Calculated properties

When a sheet of MnTa2S6 in C2/m (1 layer) is calculated with rVV10, the ΔE_f is -0.92 eV/atom. We ran r2SCAN+D3(BJ) on the (010) Cu5Sc6Zn surface in #65 (6.8 Å slab) (remark: doubtful: it includes the strain energy of another functional's geometry) and found that its surface energy γ is 1.72 J/m^2. When C3Mo2Zr2 in #160 is calculated with PBEsol, the stiffness matrix element C33 is 379.9 GPa, the stiffness matrix element C44 is 8.93 GPa and the ν_H is 0.417. We ran SevenNet-l3i5 (machine-learned potential) on a neutral Pd-on-Sn antisite in Pd8InSn2 in Immm (33-atom cell, from the pure elements) and found that its formation enthalpy is 2.05 eV.